Calculated properties

Cl on O's site next to N on O's site in α-Al2O3 (R-3c) (charge +2, atom: Al with 3 O at 1.73 to 1.77 Å, 1 N at 2.11 Å and 1 Cl at 2.14 Å, 2.1 Å from the defect) was studied in PBEsol ΔSCF on r2SCAN geometries (remark: such values missed their lab check, which had only other elements), where its core-level Al 2p binding-energy shift (relative to the perfect crystal) equals 1.00 eV.